DFT-r2SCAN gives an added Pt atom in NiSi [Pnma] (having replaced one Ni by kick-out, that Ni pushed off its site) a Bader charge on Pt of -1.33 e, a magnetic moment on the Pt atom of 0 μB, a defect relaxation volume of 19.5 Å³, a nearest Pt–Si separation of 2.35 angstrom and a nearest Pt–Ni separation of 2.54 angstrom. r2SCAN with HSE06 band edges gives Re on Ti's site in tetragonal PbTiO3 [P4mm] (in the growth that favours it most, with chemical potentials relative to the elements of 0 eV for Re and -5.29 eV for Ti) (remark: not checked against measurements) a formation energy (charge +3, Fermi level at VBM) of -3.86 eV, a formation energy (charge +2, Fermi level at VBM) of -2.63 eV, a formation energy (charge +1, Fermi level at VBM) of -1.05 eV, a formation energy (charge 0, Fermi level at VBM) of 0.77 eV and a ΔH_f (E_F = E_VBM + E_g/2) of 0.42 eV. r2SCAN+rVV10 gives zb-BeO:Mg with Mg on 4.17% of cation sites (zero stress, one Be46Mg2O48 special quasirandom structure (SQS)) (remark: not checked against measurements) a relative energy (wurtzite phase = 0) of 18.1 meV per formula unit. rev-vdW-DF2 gives the ring-opening step cyclo[CCCHCHCH]* -> CCHCHCHC* on the Rh(100) surface a C–C distance at the transition state (breaking bond) of 2.07 angstrom, a transition-state imaginary-mode wavenumber with immobile slab atoms, sign dropped of 461 cm-1, a net atomic Bader charges summed over the adsorbate in the transition state of -0.40 e and an E_ZPE(TS) − E_ZPE(IS) of -0.08 eV. PBEsol ΔSCF on r2SCAN+rVV10 geometries predicts that a C atom (bonded to 3 H and C) of intact adsorbed butanal on clean Co(0001) (1.19 nm⁻² coverage) (remark: its lab check passed, but had no case like this; the hole is probably overscreened in this small cell; a charge-transfer final state, so the main line may lie higher) has a C 1s binding energy (referenced to the Fermi level, calibrated to one measured line) of 285.36 eV. DFT-r2SCAN predicts that Mn at an interstitial site in ZnSe has a shortest Mn–Se separation, defect charge +2 of 2.49 angstrom and a shortest Mn–Zn separation, defect charge +1 of 2.42 angstrom. r2SCAN+rVV10 gives wurtzite AlN with Ca on 16.7% of the cation sites and Si on 16.7% of the cation sites ((0001) film at 0% biaxial strain, one quasi-random Al32Ca8Si8N48 cell, lowest unconstrained path found for polarization reversal in 48 formula units) (remark: not checked against measurements) an activation barrier for ferroelectric switching of 64.9 meV per formula unit. rev-vdW-DF2 predicts that an ordered monolayer of the carboxylic acid C13H26O2 (R-COOH → RCOO* + H*, R = dodecyl, H* on a surface anion) on bare tetragonal SrTiO3(001), SrO-ended (grafting density 4.95 molecules/nm², 3 per simulation cell) (remark: not checked against measurements; includes a rearrangement of the surface) has a ΔE_rxn per molecule (vs uncoated surface + gas, negative if favourable) of -2.91 eV and an area-normalized reaction energy with respect to the uncoated substrate and the vapor (negative values favorable) of -14.4 eV/nm². r2SCAN+rVV10 with PBEsol's Born charges and ε∞ gives rutile TiO2 with 1 Ga for Ti and 1 Sb for Ti in 16 formula units (lowest arrangement found, stress-free, space group Fmm2, the ideal rutile cell's axes a ≤ b, single domain at 0 K and fixed strain) (remark: this method missed its lab check; functionals disagree over twofold along one direction; the cell is polar, so this may be a frozen ferroelectric's response; undoped rutile TiO2 comes out much too soft) an orientationally averaged static dielectric constant of 291, a static ε_r (E ∥ a) of 270, a static dielectric constant along b of 270 and a static k value in the c direction of 334. r2SCAN+rVV10 gives the etch step (*N)(*O)2SiF + HF(g) + H2O(g) → (*N)(*O)SiF2 + *OH + H2O(g) (HF breaking the Si-O back bond, with H2O as the proton's relay) on amorphous Si2N2O with 1.7 NH2, 3.4 OH and 3.4 NH per nm² (at the Si that starts bonded to F at 1.59, O at 1.62, O at 1.62 and N at 1.70 Å, whose 1.62 Å bond breaks, 1.18 nm² cell) (remark: one patch of a glass that a learned potential made; one site of one small amorphous model; the surface is metastable, as it has a lower form) an E_HOMO − E_vac of the slab before reaction of -6.01 eV and a pre-reaction lowest unoccupied energy level of the slab with respect to vacuum of -1.52 eV. HISS predicts that low-density amorphous InGaZnO4 (mass density 5.53 g/cm³) containing an O_i defect (site whose relaxed q = 0 state is a peroxy group, bonds in Å: first O to Ga 1.94 and In 2.19, second O to Ga 2.02 and In 2.14) (remark: a learned potential made the glass; not checked against measurements, and a related check on crystals missed; one site in one model) has a transition level (0/−2) below E_c of 1.61 eV and a transition level (0/−2) above E_v of 1.69 eV. HSE06 ΔSCF on r2SCAN geometries predicts that a Ga atom (with a share of the trapped electrons; neighbours O at 1.93, 1.95 and 1.99 Å; nearest metal Zn at 2.51 Å; 1.77 Å from the defect) at an O vacancy with one H 3.9 Å away (charge -1; as H on metal; the missing O was bonded to 1 In, 2 Ga and 1 Zn; the metals nearest to the vacant site are Zn at 1.5 Å, Ga at 1.8 Å, Ga at 2.1 Å, Zn at 2.6 Å and In at 3.6 Å) in non-crystalline In–Ga–Zn oxide with [In]:[Ga]:[Zn] = 2:3:1 (remark: not checked against measurements; a learned potential made the glass; metals trap two of the electrons, and in HSE06 such forms are almost never as stable as charge +1; without the cell's charged background, about 0.2 eV higher per unit of positive charge) has a Ga 2p chemical shift in binding energy, referenced to the average of all Ga sites in the defect-free film of -1.07 eV. r2SCAN molecular dynamics predicts that the recoil ejection of N from the surface of pristine Cu(111) after an uptake of 9.1 N atoms nm⁻² (T = 0 K, cell area A = 0.66 nm², E_recoil = 5.748 eV, outward and ⊥ surface, outermost N bound to 3 substrate Cu atoms, single trajectory) has a local magnetic moment in the atomic spheres of the N at 6.23 fs of 0.50 μB, a local magnetic moment in the atomic spheres of the N at 13.92 fs of 0.83 μB, a local magnetic moment in the atomic spheres of the N at 24.81 fs of 1.42 μB, a local magnetic moment in the atomic spheres of the N at 37.88 fs of 1.68 μB, a local magnetic moment in the atomic spheres of the N at 60.34 fs of 1.84 μB and a local magnetic moment in the atomic spheres of the N at 88.41 fs of 1.90 μB. DD-PBE0 on HSE06 geometries predicts that a defect pair of Lu replacing Hf and Nb replacing Hf in monoclinic HfO2 [P2_1/c] (charge +1, spin 1/2, about C1 symmetry, nucleus: O with 3 Hf at 2.03 to 2.16 Å, 2.74 Å from the atom with the most spin) has a ¹⁷O Fermi contact term of -9.96 MHz, a ¹⁷O dipolar hyperfine coupling T (A∥ = a_iso + 2T) of -11.4 MHz, a quadrupolar coupling constant χ of oxygen-17 of -1.38 MHz and an integrated spin magnetization in the atom's Voronoi volume of 0.066 electrons. HSE06 (partly with r2SCAN force constants) + T-matrix gives Ir on a lattice site in C [Fd-3m] (charge state -1) (remark: not checked against measurements; from a small supercell, whose images affect the defect strongly; the force constants are rough) a lowest resonant phonon-scattering frequency, sharp or broad, from the scattering phase shifts of 4.8 THz. r2SCAN+rVV10 gives the reaction Ta-O + H2S → Ta-SH + H-O of one molecule with one Ta-O bond in amorphous Ta2O5 network (one 2.02 Å bond taken as typical, in a 167° Ta–O–Ta linkage with 6 O on the attacked Ta and 2 Ta on the leaving-group O, once the product has formed) (remark: a learned potential made the glass; other bonds change too; the attacked bond doesn't fully break) a Bader charge on the attacked Ta atom of 2.89 e, a leaving O Bader charge of -1.25 e, an atoms-in-molecules (AIM) net charge of the molecule's sulfur of -0.42 e and an AIM charge on the hydrogen atom being transferred of 0.66 e.